DFT results

DFT (r2SCAN) run on Σ37 (610)[001] symmetric tilt grain boundary in bcc W finished: radius of the largest interstitial hole, to the nearest nucleus = 2.37 Å
DFT (r2SCAN) run on the (1 1 -2 12)[1-100] symmetric tilt grain boundary in hcp Ru finished: radius of the largest interstitial hole, to the nearest nucleus = 2.17 Å
DFT (r2SCAN) run on m-HfO2 (310) twin boundary (remark: a lower structure may exist) finished: radius of the largest interstitial hole, to the nearest nucleus = 2.34 Å
DFT (r2SCAN) run on Σ13 (510)[001] symmetric tilt grain boundary in C11b WSi2 finished: radius of the largest interstitial hole, to the nearest nucleus = 1.99 Å
DFT (r2SCAN) run on (10-15) twin boundary of WC-structured MoP (remark: a lower structure may exist) finished: radius of the largest interstitial hole, to the nearest nucleus = 2.10 Å
DFT (r2SCAN) run on asymmetric 48.9° grain boundary (1 -4 0)/(-10 -2 7) (Σ51) in CsCl-type RhAl finished: radius of the largest interstitial hole, to the nearest nucleus = 2.22 Å
DFT (r2SCAN) run on the (21-32) twin boundary in hcp Os finished: radius of the largest interstitial hole, to the nearest nucleus = 2.07 Å
DFT (r2SCAN) run on (433) TB in β-Sn (remark: r2SCAN puts another bulk phase lower; a lower structure may exist; may depend on the cell's size; the boundary is a wide layer) finished: radius of the largest interstitial hole, to the nearest nucleus = 2.75 Å
DFT (r2SCAN) run on Σ43 (335)[1-10] symmetric tilt grain boundary in rock-salt TiN finished: radius of the largest interstitial hole, to the nearest nucleus = 1.96 Å
DFT (r2SCAN) run on [001]-axis Σ29(520) STGB in fcc-Au (remark: may depend on the cell's size) finished: radius of the largest interstitial hole, to the nearest nucleus = 2.28 Å
DFT (r2SCAN) run on (21-34) TB in h.c.p. Ti (remark: r2SCAN puts another bulk phase lower; the boundary is a wide layer) finished: radius of the largest interstitial hole, to the nearest nucleus = 2.05 Å
DFT (r2SCAN) run on the asymmetric 70.5° tilt grain boundary about [110], (0 0 1)/(-2 2 1) in bcc Mo finished: radius of the largest interstitial hole, to the nearest nucleus = 2.11 Å
DFT (r2SCAN) run on Sigma 17 (530)[001] symmetric tilt CSL boundary in tantalum (BCC) finished: radius of the largest interstitial hole, to the nearest nucleus = 2.10 Å
DFT (r2SCAN) run on Σ27 (115)[1-10] symmetric tilt grain boundary in fluorite CoSi2 (remark: may include another fault beside the boundary; a lower structure may exist) finished: radius of the largest interstitial hole, to the nearest nucleus = 2.33 Å
DFT (r2SCAN) run on asymmetric 46.8° grain boundary (1 -12 8)/(14 -3 2) (Σ19) in fcc Cu finished: radius of the largest interstitial hole, to the nearest nucleus = 1.94 Å
DFT (r2SCAN) run on the Σ33 (554)[1-10] symmetric tilt grain boundary in bcc Nb finished: radius of the largest interstitial hole, to the nearest nucleus = 2.13 Å
DFT (r2SCAN) run on (102) twin boundary in TiSi2 with the C54 structure, a < b < c finished: radius of the largest interstitial hole, to the nearest nucleus = 2.13 Å
DFT (r2SCAN) run on Σ59 (553)[1-10] symmetric tilt grain boundary in rock-salt MgO finished: radius of the largest interstitial hole, to the nearest nucleus = 2.05 Å
DFT (r2SCAN) run on (31-42) TB in h.c.p. Zr (remark: r2SCAN puts another bulk phase lower; may depend on the cell's size; the boundary is a wide layer) finished: radius of the largest interstitial hole, to the nearest nucleus = 2.29 Å
DFT (r2SCAN) run on asymmetric 43.2° grain boundary (5 -8 4)/(-10 -2 1) (Σ35) in L12 Ni3Si (remark: may depend on the cell's size; without spin, though a magnetic state lies lower) finished: radius of the largest interstitial hole, to the nearest nucleus = 1.94 Å
DFT (r2SCAN) run on asymmetric 40.5° grain boundary (5 -14 3)/(-5 -13 6) (Σ23) in L12 Al3Sc finished: radius of the largest interstitial hole, to the nearest nucleus = 2.35 Å
DFT (r2SCAN) run on Σ65 (740)[001] symmetric tilt grain boundary in fcc Al finished: radius of the largest interstitial hole, to the nearest nucleus = 2.36 Å
DFT (r2SCAN) run on 104° (2 -3 5)/(-1 0 -1) asymmetric grain boundary in MnP-type NiSi (remark: may depend on the cell's size) finished: radius of the largest interstitial hole, to the nearest nucleus = 2.14 Å
DFT (r2SCAN) run on the (11-27) twin boundary in WC-type TaN finished: radius of the largest interstitial hole, to the nearest nucleus = 2.07 Å